Calculated properties

Task: estimate the PBEsol result for AlN (101̄0) (16.2 Å film).
Answer: E_vac − E_CBM 2.94 eV
In experiments on AlN (wurtzite, P63mc), the electron affinity is 1.9 eV (298 K).

Task: estimate the r2SCAN result for Hg₂SeTe (112̄0) in R3m, #160 (9.1 Å film).
Answer: computed band gap 0.89 eV

Q: What does PBEsol give for FeNiB (010) in Ima2, #46 (7.5 Å film)?
A: The magnetic moment per atom is 0.81 μB per atom.

Task: estimate the WC result for rutile-type CrO₂ (001) (5.8 Å film).
Answer: magnetic moment per atom 0.67 μB per atom

Q: What does PBE give for VTaSe₄ (010) in Cmmm, #65 (8.9 Å film)?
A: The magnetic moment per atom is 0.30 μB per atom.

Task: estimate the PBEsol result for the (11-20) surface of Al2CTe in R3m (5.4 Å film).
Answer: ionisation energy 4.39 eV

Q: What does MACE-MPA-0 (machine-learned potential) give for NbWC in P3m1, #156 (remark: without LO-TO splitting)?
A: The highest-frequency Γ mode without LO–TO splitting is 446 cm^-1.

Q: What does LDA give for a sheet of WSeTe in P3̄m1, #164 (1 layer) (remark: doubtful)?
A: The E_vac − E_CBM is 4.21 eV.

Q: What does PBEsol give for the (110) surface of ThPdSn in F-43m (11.9 Å film)?
A: The surface formation energy is 1.48 J/m².

Q: What does PBEsol give for W on the Ta site (WTa) in TaNbP₂ in Imm2, #44 (1 in 9)?
A: The cell parameter a is 3.300 Å, the lattice parameter b is 3.306 Å, the c is 11.30 Å, the average distance from the dopant site to its 6 nearest neighbors is 2.490 Å and the relative change in volume per atom is -0.433 %.

Task: estimate the r2SCAN result for TaWN₂ (100) in Imm2, #44 (8.7 Å film).
Answer: vacuum work function 4.61 eV

Task: estimate the r²SCAN+rVV10 result for a neutral Sn vacancy in alpha-SnO in P4/nmm (32-atom cell).
Answer: mean outward NN displacement Δr around the defect 0.201 Å and displacement d_max of the most displaced host atom 0.201 Å

Task: estimate the PBE result for Cu2InGaO4 in P-3m1.
Answer: cell parameter a 3.177 Å and c 11.65 Å

Task: estimate the PBEsol result for CoZn (112̄0) in P6̄m2, #187 (3.8 Å film).
Answer: DOS near EF (about ±0.2 eV) 1.170 states/eV per atom, spin polarisation in the vicinity of the Fermi level -64.37 % and highest spin magnetic moment among all atomic sites 1.629 μ_B

Q: What does revPBE give for P substituting for O in infinite-layer SrFeO2 in P4/mmm (25% P)?
A: The DOS near EF (about ±0.4 eV) is 0.495 states/eV per atom, the spin polarisation in the vicinity of the Fermi level is -31.32 %, the total magnetization of the cell is 5.776 μ_B and the highest spin magnetic moment among all atomic sites is 2.568 μ_B.

Q: What does PBE+D3(BJ) give for HfSnS₂Se₂ in Pm, #6?
A: The cell parameter a is 5.985 Å, the lattice parameter b is 3.667 Å, the c is 6.542 Å, the density is 6.006 g/cm3, the mean distance to the closest neighbouring atom is 2.579 Å and the conventional unit cell angle β is 90.90 degrees.